{"compound": "PbMn2I6", "space_group": "C2/m", "system": "sheet, 1 layer", "method": "MS0", "E_vac − E_VBM [eV]": 6.06}
{"compound": "(001) O3PdRa2 surface", "space_group": "Immm, #71", "system": "thickness t = 13.5 Å", "method": "HSE06 hybrid DFT", "E_vac − E_VBM [eV]": 2.85}